B1WC run on kesterite Cu2CdGeSe4 (I-4) finished: calculated E_g (direct) = 0.906 eV; vs experiment: Cu2CdGeSe4 (α, stannite type, I-42m): band gap = 1.29 eV